Task: estimate the DFT (PBEsol) result for wurtzite GaN alloyed with La at 33.3% of the cation sites ((0001) film, -1% epitaxial strain, one Ga<sub>32</sub>La<sub>16</sub>N<sub>48</sub> SQS supercell, single-domain state) (remark: not checked against measurements).
Answer: piezoelectric constant e33 0.68 C/m², piezoelectric constant e31 -1.14 C/m², piezoelectric constant e15 -0.78 C/m² and piezoelectric constant e31,f of a clamped film -1.44 C/m²